DFT results

AcPuO4(OH)2 in P-1 was studied in DFT (r2SCAN), where its ΔE to next VB (same spin) equals 0.00 eV. Ca2Rh in Fm-3m was studied in DFT (r2SCAN), where its B_0 equals 43 GPa. Sr2Ag4GaAl3 in P-4m2 was studied in DFT (r2SCAN), where its Ag 4d PDOS per atom integrated over occupied states equals 9.8, its normalized first moment of the occupied Ag 4d projected density of states about E_F equals -5.41 eV, its Ga 4s PDOS per atom integrated over occupied states equals 1.4, its normalized first moment of the occupied Ga 4s projected density of states about E_F equals -6.09 eV, its Ga 4p PDOS per atom integrated over occupied states equals 2.6 and its normalized first moment of the occupied Ga 4p projected density of states about E_F equals -2.48 eV. Zr2TiZn2 in Cmmm was studied in DFT (r2SCAN), where its largest spin magnetic moment in an atom-centered sphere equals 1.20 μB. Within DFT (r2SCAN), FePdPtCu in I-4m2 is found to have a B_0 of 200 GPa. Zr6ZnAl in P4/mmm was studied in DFT (r2SCAN), where its C11 equals 149 GPa, its C12 equals 73.8 GPa, its C13 equals 74.3 GPa, its C33 equals 148 GPa, its C44 equals 66.9 GPa and its C66 equals 67.6 GPa. Within r²SCAN+rVV10, LaGeBi in Cmcm is found to have a shear modulus of elasticity of 40.9 GPa, a modulus of elasticity of 101 GPa, a transverse contraction ratio of 0.24, a theoretical density of 8.22 g/cm^3, an inverse volume compressibility of 62.9 GPa and an A^U of 0.36. RbBi2(SeO3)F5 in P2_1/c was studied in r²SCAN shifted to the HSE06 gap, where its n(589 nm) at 28° from the a axis equals 1.85, its refractive index n along [010] at λ = 589 nm equals 1.92 and its n at 589 nm along the indicatrix axis 29° from the crystallographic c axis equals 1.92. ZrZnGa6 in Cmmm was studied in DFT (r2SCAN), where its Zn quadrupolar coupling magnitude equals 13.5 MHz and its highest ν_NQR(Zn) equals 3.93 MHz. Within hybrid DFT (HSE06), CsRbBeCl4 in P2_1/m is found to have a computed smallest direct gap of 7.02 eV and a computed E_g^SOC of 6.97 eV. Within DFT (r2SCAN), La3Mn2N6 in I4/mmm is found to have a La 5d PDOS per atom integrated over occupied states of 1.4, a normalized first moment of the occupied La 5d projected density of states about E_F of -2.72 eV, a La 4f PDOS per atom integrated over occupied states of 0.2, a normalized first moment of the occupied La 4f projected density of states about E_F of -1.69 eV, a Mn 3d PDOS per atom integrated over occupied states of 5.1 and a normalized first moment of the occupied Mn 3d projected density of states about E_F of -3.21 eV. Within DFT (r2SCAN), Y5ScAl6 in Immm is found to have a mean net atomic charge of Y from Bader analysis of 1.32 e, a mean net atomic charge of Sc from Bader analysis of 1.32 e and a mean net atomic charge of Al from Bader analysis of -1.32 e. Within DFT (r2SCAN), Rh5Cu in P4/mmm is found to have an electronic density of states at the Fermi level N(E_F) of 1.26 per eV per atom. Within DFT (r2SCAN), LaCu3Al5 in Cmcm is found to have an ε′(633 nm) of -4.7 and an imaginary part of the dielectric function at 633 nm of 28. Cs(NH3)NH2 in Pnma was studied in DFT (r2SCAN), where its mean net atomic charge of Cs from Bader analysis equals 0.85 e, its mean net atomic charge of N from Bader analysis equals -1.27 e and its mean net atomic charge of H from Bader analysis equals 0.34 e. Cs2PdH6 in Fm-3m was studied in DFT (r2SCAN), where its mean net atomic charge of Cs from Bader analysis equals 0.83 e, its mean net atomic charge of Pd from Bader analysis equals 0.19 e and its mean net atomic charge of H from Bader analysis equals -0.31 e. SrAg6In2 in P4/mmm was studied in DFT (r2SCAN), where its unscreened plasma frequency equals 5.53 eV, its r.m.s. Fermi speed equals 8.33 ×10⁵ m/s, its ρ_0 × λ equals 14.0 ×10⁻¹⁶ Ω m², its min. plasma freq. equals 5.14 eV, its ω_p,max equals 5.71 eV and its ρλ along the most favorable axis equals 12.7 ×10⁻¹⁶ Ω m². Within DFT (r2SCAN), Co2CrTe6 in R3 is found to have a mean net atomic charge of Co from Bader analysis of 0.18 e, a mean net atomic charge of Cr from Bader analysis of 0.91 e and a mean net atomic charge of Te from Bader analysis of -0.21 e. Within DFT (r2SCAN), Sc3CoPt in P-1 is found to have an electronic density of states at the Fermi level N(E_F) of 0.64 per eV per atom. Within DFT (r2SCAN), Sc6Ni2Sb in Immm is found to have a μ_0M of 0.045 T and a spin polarization ratio at the Fermi level of 23 %. Within DFT (r2SCAN), Sr2Pt4BiSb3 in P-4m2 is found to have a Bi quadrupolar coupling magnitude of 419 MHz and a highest ν_NQR(Bi) of 69.8 MHz. Within r²SCAN+U, Cs2SrU2O7 in I4/mmm is found to have a mean net atomic charge of Cs from Bader analysis of 0.84 e, a mean net atomic charge of Sr from Bader analysis of 1.67 e, a mean net atomic charge of U from Bader analysis of 2.79 e and a mean net atomic charge of O from Bader analysis of -1.28 e. Within DFT (r2SCAN), Nb2Cr3Ir in P6_3/mmc is found to have a CIELAB lightness L* of 81, a CIELAB red-green coordinate a* of 1, a b* value of 1 and a chroma (C*_ab) of 1. Within DFT (r2SCAN), SrCaMgGa in F-43m is found to have an average Bader volume of Sr of 22.0 Å3, an average Bader volume of Ca of 17.1 Å3, an average Bader volume of Mg of 33.3 Å3 and an average Bader volume of Ga of 45.6 Å3.